Computed values

compound & space group & case & method & adsorption energy of whole H2S in RPBE [eV] \\
\hline
ZrPd4Au4 & I4/mmm & (301) surface & RPBE & -0.45 \\
(105)-oriented LuNiGe$_{2}$ surface & No. 71 & - & RPBE & -0.39 \\
VCo2Ni & R-3m & (0001) surface & RPBE & -0.25 \\
(001)-oriented Pd$_{6}$AgHg$_{5}$ surface & No. 10 & - & RPBE & -0.11 \\